Computed values

(11-20)-oriented 180° wall in LiTaO3 (R3c), the Y wall by r2SCAN+rVV10 → avg. Li bond length, mid-domain 2.143 Å, avg. Ta bond length, mid-domain 1.989 Å, d_mean(Li) at the domain wall 2.159 Å, d_mean(Ta) at the domain wall 1.983 Å, average Li bond length at the saddle point of domain-wall motion 2.130 Å, average Ta bond length at the saddle point of domain-wall motion 1.983 Å